DFT results

An O atom (bonded to 2 In and 1 Ga; 2.60 Å from the defect) at an O vacancy with one H 3.0 Å away (charge +1; as H on metal; the missing O was bonded to 2 In and 2 Ga; the metals nearest to the vacant site are In at 2.2 Å, Ga at 2.4 Å, Ga at 2.4 Å, In at 2.8 Å and Ga at 3.4 Å) in amorphous indium-gallium oxide (1:1 In:Ga) was studied in r2SCAN meta-GGA (remark: not checked against measurements; a learned potential made the glass; without the cell's charged background, about 0.2 eV higher per unit of positive charge; with the core hole its sign may differ), where its initial-state contribution to the O 1s binding energy shift from the average over O atoms in the defect-free film equals -0.29 eV and its ΔE_B(O 1s, initial state) with respect to the same site in the defect-free cell equals -0.14 eV.

substitutional platinum on an titanium site in a-TiB2 (mean of the per-site values) was studied in RPBE on r²SCAN geometries (remark: not checked against measurements; a learned potential made the glass; some hops differ from the host atom's; sites were chosen for an easy hop of the host's atom), where its attractive interaction energy with a neighbouring Ti vacancy (negative if repulsive) equals 0.11 eV and its ΔQ relative to Ti self-diffusion (ΔE_m − E_b, vacancy mechanism, E_b > 0 for attraction) equals -0.94 eV.

SiHF3 + S(O)2(OH)(OOH) → H2SO4 + SiF3(OH) (in water) (undissociated species, c = 1 mol/L, pure H2O as implicit solvent only) was studied in r²SCAN-D4/SMD//B3LYP-D4 (remark: checked against only a few measurements), where its change in Gibbs energy on reaction at 25 °C equals -456.9 kJ/mol.

Within PBEsol ΔSCF on r²SCAN+rVV10 geometries, a C atom (bonded to H and 2 C; one of 2 alike) of intact adsorbed thiophene on bare anatase TiO2(101) (coverage 0.86 per nm²) (remark: not checked against measurements) is found to have a core-level C 1s binding-energy shift (relative to C bonded to H and 2 C in gaseous thiophene) of -0.49 eV.